Simulation summary

Crystal, Symmetry, Case, Method, Remark, Result
Hf4InSnN2, P-6m2, -, r²SCAN, -, resistivity ρ at 300 K 25.5 μΩ·cm
Al4HfTiO10, Amm2, -, PBE0-1/3, without LO-TO splitting, highest Γ-point phonon frequency 899 cm-1
LaAlSi, P-6m2, on the lattice of LaAlGe, HISS, -, calculated Eg 0.00 eV
Sr4N2HI, R-3m, on the lattice of Ba4N2HI, PBEsol, without LO-TO splitting, highest Γ-point phonon frequency 521 cm-1